DFT results

When the surface obtained by adsorbing 10.0 HBr per nm² on bare a-HfO2 (surface area of 1.20 nm² per cell) is calculated with r²SCAN+rVV10 (remark: a rebuilt layer, which a real surface needn't reach; from a provisional projection; one patch of a glass that a learned potential made), the ICOHP_avg,before of retained O–Hf back bonds for surface O that ends up bonded to 1 added H is -5.48 eV and the mean ICOHP of remaining oxygen–hafnium back bonds after the modification at surface O attached to 1 added H is -3.62 eV.